Simulation summary

MoSe2 multilayer with 4 layers in AbA BaB AbA BaB registry, stacking order: bottom → top, anions: uppercase / rev-vdW-DF2 (remark: not checked against measurements) / mean electrostatic potential at layer 2's atoms minus layer 1's (from the bottom): 9.7 mV / mean electrostatic potential at layer 3's atoms minus layer 2's (from the bottom): 0.0 mV / mean electrostatic potential at layer 4's atoms minus layer 3's (from the bottom): -9.7 mV
a 5-layer stack of WS2 in AbA BaB CbC BcB CbC stacking, sites lettered from the bottom, anions in capitals / HSE06 on r2SCAN+rVV10 geometries (remark: not checked against measurements) / mean electrostatic potential at layer 2's atoms minus layer 1's (from the bottom): 6.8 mV / mean electrostatic potential at layer 3's atoms minus layer 2's (from the bottom): 49.7 mV / mean electrostatic potential at layer 4's atoms minus layer 3's (from the bottom): -0.4 mV / mean electrostatic potential at layer 5's atoms minus layer 4's (from the bottom): -6.3 mV
5-layer stack of WSe2 in AbA CaC AbA BcB CaC stacking, stacking order: bottom → top, anions: uppercase / HSE06 on r2SCAN+rVV10 geometries (remark: not checked against measurements) / mean electrostatic potential at layer 2's atoms minus layer 1's (from the bottom): 51.5 mV / mean electrostatic potential at layer 3's atoms minus layer 2's (from the bottom): -45.1 mV / mean electrostatic potential at layer 4's atoms minus layer 3's (from the bottom): -46.4 mV / mean electrostatic potential at layer 5's atoms minus layer 4's (from the bottom): -52.5 mV
a stack of α-In2Se3-type Ga2Se3 (fourfold side up), α-In2Se3-type Ga2Se3 (fourfold side down) and α-In2Se3-type Ga2Se3 (fourfold side up) (bottom to top) in AcBbA BcCaB CbAaC stacking, sites lettered from the bottom, anions in capitals / rev-vdW-DF2 with spin-orbit coupling (remark: not checked against measurements) / mean electrostatic potential at layer 2's atoms minus layer 1's (from the bottom): -14.6 mV / mean electrostatic potential at layer 3's atoms minus layer 2's (from the bottom): 51.6 mV
4-layer stack of InSe in AbbA BaaB AccA CaaC stacking, stacking order: bottom → top, anions: uppercase / rev-vdW-DF2 (remark: not checked against measurements) / mean electrostatic potential at layer 2's atoms minus layer 1's (from the bottom): 22.5 mV / mean electrostatic potential at layer 3's atoms minus layer 2's (from the bottom): -9.3 mV / mean electrostatic potential at layer 4's atoms minus layer 3's (from the bottom): -19.5 mV
a 3-layer stack of GaS in AbbA BccB AbbA stacking, sites lettered from the bottom, anions in capitals / r2SCAN+rVV10 (remark: not checked against measurements) / mean electrostatic potential at layer 2's atoms minus layer 1's (from the bottom): -4.9 mV / electron transfer upward from layer 1 to layer 2: 0.50 ×10¹² cm⁻² / mean electrostatic potential at layer 3's atoms minus layer 2's (from the bottom): 4.9 mV / electron transfer upward from layer 2 to layer 3: -0.50 ×10¹² cm⁻²
4-layer stack of BN in Ab Bc Cb Ba stacking, stacking order: bottom → top, anions: uppercase / rev-vdW-DF2 (remark: not checked against measurements) / mean electrostatic potential at layer 2's atoms minus layer 1's (from the bottom): 160.8 mV / mean electrostatic potential at layer 3's atoms minus layer 2's (from the bottom): 6.6 mV / mean electrostatic potential at layer 4's atoms minus layer 3's (from the bottom): 105.0 mV
vdW stack of 4 MoS2 monolayers in AbA/CaC/AbA/BcB registry, stacking order: bottom → top, anions: uppercase / rev-vdW-DF2 with spin-orbit coupling (remark: not checked against measurements) / mean electrostatic potential at layer 2's atoms minus layer 1's (from the bottom): 70.0 mV / mean electrostatic potential at layer 3's atoms minus layer 2's (from the bottom): -61.8 mV / mean electrostatic potential at layer 4's atoms minus layer 3's (from the bottom): -71.2 mV
3-ML H-MoTe2 with AbA/BaB/AbA interlayer registry, stacking order: bottom → top, anions: uppercase / optB86b-vdW (remark: not checked against measurements) / mean electrostatic potential at layer 2's atoms minus layer 1's (from the bottom): 9.1 mV / mean electrostatic potential at layer 3's atoms minus layer 2's (from the bottom): -9.1 mV
a 3-layer stack of WSi2N4 in AbBcBbA BaAcAaB AbBcBbA stacking, sites lettered from the bottom, anions in capitals / LDA (remark: not checked against measurements) / mean electrostatic potential at layer 2's atoms minus layer 1's (from the bottom): 6.1 mV / mean electrostatic potential at layer 3's atoms minus layer 2's (from the bottom): -6.1 mV
a 3-layer stack of MoSi2N4 in AbBcBbA CaAbAaC AbBcBbA stacking, sites lettered from the bottom, anions in capitals / HSE06 on r2SCAN+rVV10 geometries (remark: not checked against measurements) / mean electrostatic potential at layer 2's atoms minus layer 1's (from the bottom): -118.3 mV / mean electrostatic potential at layer 3's atoms minus layer 2's (from the bottom): 118.3 mV
3-layer stack of GaSe in AbbA CaaC AccA stacking, stacking order: bottom → top, anions: uppercase / optB86b-vdW (remark: not checked against measurements) / mean electrostatic potential at layer 2's atoms minus layer 1's (from the bottom): 34.5 mV / mean electrostatic potential at layer 3's atoms minus layer 2's (from the bottom): -10.8 mV
stack of α-In2Se3 (fourfold side down), α-In2Se3 (fourfold side down) and α-In2Se3 (fourfold side up) (bottom to top) in AbBcA CaAbC BaCcB stacking, stacking order: bottom → top, anions: uppercase / HSE06 on r2SCAN+rVV10 geometries (remark: not checked against measurements; rough, as the gap is nearly or fully closed) / mean electrostatic potential at layer 2's atoms minus layer 1's (from the bottom): -1351.4 mV / mean electrostatic potential at layer 3's atoms minus layer 2's (from the bottom): -27.9 mV
stack of α-In2Se3-type In2S3 (fourfold side down), α-In2Se3-type In2S3 (fourfold side down) and α-In2Se3-type In2S3 (fourfold side up) (bottom to top) in AbBcA BcCaB CbAaC stacking, stacking order: bottom → top, anions: uppercase / r2SCAN+rVV10 (remark: not checked against measurements; rough, as the gap is nearly or fully closed) / mean electrostatic potential at layer 2's atoms minus layer 1's (from the bottom): -1490.9 mV / electron transfer upward from layer 1 to layer 2: -3.41 ×10¹² cm⁻² / mean electrostatic potential at layer 3's atoms minus layer 2's (from the bottom): 28.4 mV / electron transfer upward from layer 2 to layer 3: -1.23 ×10¹² cm⁻²